First-principles data

When a surface Si atom (bonded to 4 N; 0.6 Å below the adsorbate-free surface's top heavy atom; one of 3 alike) beside intact adsorbed HNMe2 on clean β-Si3N4(10-10) slab (adsorption density 0.76 nm⁻²) is calculated with PBEsol ΔSCF on r2SCAN+rVV10 geometries (remark: its lab check passed, but had no case like this; a bond of the surface opens), the EB(Si 2p3/2) (adsorbate-free surface E_vac = 0, calibrated to one experimental line) is 108.10 eV and the Si 2p3/2 chemical shift referenced to the substrate's own Si 2p3/2 line is 0.83 eV.
We ran r2SCAN ΔSCF on r2SCAN+rVV10 geometries on a surface Si atom (bonded to H and 2 Si, and to O of the adsorbate; 1.3 Å above the adsorbate-free surface's top heavy atom) beside reacted H2O2 (split into 2 × OH (on Si)) on Si(110) surface with each outermost Si atom capped by one H atom (adsorption density 0.80 nm⁻²) (remark: other products may be lower) and found that its EB(Si 2p3/2) (adsorbate-free surface E_vac = 0, calibrated to one experimental line) is 105.27 eV, its Si 2p3/2 chemical shift referenced to the substrate's own Si 2p3/2 line is 1.39 eV, its initial-state component of the Si 2p3/2 binding energy shift with respect to the substrate line is 0.59 eV and its core-hole screening contribution to the Si 2p3/2 BE shift relative to the substrate signal is 0.80 eV.